First-principles data

| formula | symmetry | case | functional | remark | HSE06 electron affinity [eV] | HSE06 ionization potential of the most stable surface [eV] |
|---|---|---|---|---|---|---|
| double perovskite MgO6Pb2Te | Fm-3m, cubic | (110) facet | HSE06, as a correction to r2SCAN | about 1.2 eV less on a face of like energy; the crystal distorts in a learned potential | 2.76 | 6.98 |